DFT results

We ran MACE-MPA-0 (machine-learned potential) on FeCoPt2 (R3m) and found that its formation energy is -0.06 eV per atom.